## Zn3CdO4 (space group P-43m)
PBEsol+D3(BJ) results
remark: doubtful: it includes the strain energy of another functional's geometry
mixing energy relative to ZnO and CdO in the F-43m structure: 18.91 meV/atom